Calculated properties

r²SCAN run on α-quartz O2Si, arsenic–hydrogen defect pair (As_Si–H_i), total magnetic moment 1 μB for q = +1 and 0 μB for q = 0, metastable configuration at q = 0 (remark: one charge is never the lowest (negative U); such barriers missed their lab check, and real ones can be far lower) finished: height of the crossing point above the initial-state minimum in the configuration coordinate diagram, electron capture at q = +1 = 2.12 eV, activation barrier for capture of an electron at charge +1, Marcus model = 2.32 eV, classical activation energy for hole capture at charge 0, from the CC diagram = 0.00 eV, Marcus activation energy for hole capture by the defect in charge state 0 = 0.00 eV
DD-r²SCAN run on β-N4Si3 [P63/m], silicon interstitial, total spin moment of 1 μB in the -1 charge state and 0 μB in the -2 charge state (remark: such barriers missed their lab check, and real ones can be far lower) finished: height of the crossing point above the initial-state minimum in the configuration coordinate diagram, electron capture at q = -1 = 0.43 eV, activation barrier for capture of an electron at charge -1, Marcus model = 0.02 eV
HISS run on monoclinic HfO2 [P21/c], cadmium atom occupying a hafnium lattice site, total spin moment of 0 μB in the 0 charge state and 1 μB in the -1 charge state (remark: a lower electronic state was found; one charge is never the lowest (negative U); one vibration describes it poorly; the host also self-traps holes; such barriers missed their lab check, and real ones can be far lower) finished: classical activation energy for hole capture at charge -1, from the CC diagram = 0.33 eV
HISS run on diamond-cubic Ge [Fd-3m], Cu on Ge's site, net spin 2 μB at charge -1 and 1 μB at charge -2 (remark: the spin is unsure; from an extrapolated curve; such barriers missed their lab check, and real ones can be far lower) finished: height of the crossing point above the initial-state minimum in the configuration coordinate diagram, electron capture at q = -1 = 0.60 eV
r²SCAN run on c-In2O3, lithium atom occupying an indium lattice site, In site in a shell of 6 O, mean radius 2.19 Å, charge states +1 and 0 with net moments of 1 μB and 0 μB respectively (remark: the same atoms are lower as another defect; such barriers missed their lab check, and real ones can be far lower) finished: height of the crossing point above the initial-state minimum in the configuration coordinate diagram, electron capture at q = +1 = 0.00 eV
HISS run on β-Ga2O3 [C2/m], platinum atom occupying a gallium lattice site, Ga site in a shell of 6 O, mean radius 2.00 Å, charge states +1 and 0 with net moments of 0 μB and 1 μB respectively (remark: the host also self-traps holes; such barriers missed their lab check, and real ones can be far lower) finished: classical activation energy for hole capture at charge 0, from the CC diagram = 0.93 eV, Marcus activation energy for hole capture by the defect in charge state 0 = 0.85 eV
DD-r²SCAN run on wurtzite GaN, germanium–hydrogen defect pair (Ge_Ga–H_i), total magnetic moment 1 μB for q = +1 and 0 μB for q = 0, metastable configuration at q = 0 (remark: one charge is never the lowest (negative U); the pair isn't bound at some charges; from an extrapolated curve; such barriers missed their lab check, and real ones can be far lower) finished: height of the crossing point above the initial-state minimum in the configuration coordinate diagram, electron capture at q = +1 = 0.00 eV
DD-r²SCAN run on monoclinic GaInO4Zn [P2/m], lithium–vacancy defect pair (Li_Zn–Va_In), with an ordered cation distribution, In sublattice site surrounded by 6 O at 2.19 Å on average, net spin moment 2 μB when the charge is -2 and 1 μB when it is -3 (remark: one charge is never the lowest (negative U); the pair isn't bound at some charges; from an extrapolated curve; such barriers missed their lab check, and real ones can be far lower) finished: classical activation energy for hole capture at charge -3, from the CC diagram = 0.25 eV